First-principles data

PBEsol run on Ta3Mn5Co3Zn (P3m1, no. 156) finished: volume = 12.2 Å³ per atom
HSE06 run on Cs3NbO8 (I-42m) finished: elastic constant C33 = 33.00 GPa, elastic constant C44 = 8.36 GPa, Poisson's ratio (Hill average) = 0.323, longitudinal speed of sound in a polycrystal = 3.024 km/s, transverse speed of sound in a polycrystal = 1.545 km/s, elastic Debye temperature = 191.2 K
rVV10 run on Mo2Re2S7Se (P3m1, no. 156), at 1.5 GPa finished: density of states within about 0.4 eV of the Fermi level = 0.556 states/eV per atom
SCAN+rVV10 run on CoIr4Zn (P4/mmm, no. 123), on the lattice of CoPt4Zn finished: net magnetic moment = 0.32 μB per atom
PBE run on BaMnSi (P2_13, no. 198) finished: largest spin moment on one atom = 3.220 μB
PBEsol run on ZrPt6Ag (P4/mmm, no. 123), +2.4% biaxial strain in the (001) plane finished: volume = 15.9 Å³ per atom
LDA run on K2InH5 (P4/mmm, no. 123) finished: volume = 16.1 Å³ per atom
PBEsol run on Cu4ZnCdSi2S4Se4 (P1), +1% uniaxial strain along [010], other dimensions held finished: computed smallest direct gap = 0.691 eV
PBEsol run on GeSi12C (R3m, no. 160) finished: volume = 18.8 Å³ per atom
PBEsol+D3(BJ) run on RbMgAuTe2 (I-4m2, no. 119) finished: formation energy = -0.71 eV per atom
LAK run on SrIn5O8 (F-43m, no. 216) finished: density of states within about 0.4 eV of the Fermi level = 0.091 states/eV per atom
PBEsol run on Ti5Fe4Au (P4/mmm, no. 123) finished: lattice constant a = 2.902 Å, lattice constant c = 15.72 Å, density = 8.278 g/cm³, mean distance to the nearest neighbour = 2.556 Å